Within r2SCAN+rVV10, a film of CaF₂(111) (Fm3̄m) on Ba₃As₂O₈(0001) (R3̄m) is found to have a work of separation per unit area of 0.273 J/m², a smallest cross-interface atomic separation of 2.74 Å and an interfacial dipole of 0.291 eV. a film of Li(100) (Im3̄m) on NbC(100) (Fm3̄m) was studied in r2SCAN+rVV10, where its work of separation per unit area equals 1.64 J/m², its smallest cross-interface atomic separation equals 2.05 Å and its work function of the film minus that of the substrate equals -0.602 eV. a film of SnSb₂Te₄(0001) (R3̄m) on InP(111)B (F4̄3m) was studied in r2SCAN+rVV10, where its work of separation per unit area equals 0.436 J/m², its smallest cross-interface atomic separation equals 3.14 Å and its interfacial dipole equals -0.491 eV. Within r2SCAN+rVV10, a film of HoMg(100) (Pm3̄m) on RuSe₂(100) (Pa3̄) (remark: this method failed a lab check: work of separation) is found to have a work of separation per unit area of 3.33 J/m². Within r2SCAN+rVV10, Pm-3m KMgH3(110) on Pnma LaCrO3(100) is found to have a work of separation per unit area of 2.49 J/m², a smallest cross-interface atomic separation of 1.79 Å and an interfacial dipole of -0.189 eV. Within r2SCAN+rVV10, a film of BAs(110) (F4̄3m) on Ga₂O₃(011̄2) (R3̄c) is found to have a work of separation per unit area of 1.77 J/m², a smallest cross-interface atomic separation of 1.40 Å and an interfacial dipole of 2.03 eV. a film of ZrSi₂(010) (Cmcm) on WC(101̄1) (P6̄m2), fit 4 was studied in r2SCAN+rVV10, where its work of separation per unit area equals 4.84 J/m², its smallest cross-interface atomic separation equals 2.32 Å and its work function of the film minus that of the substrate equals -0.215 eV. bilayer NbRhTe₄ was studied in r2SCAN+rVV10 (remark: this method failed a lab check: work of separation), where its separation energy per unit area equals 0.371 J/m².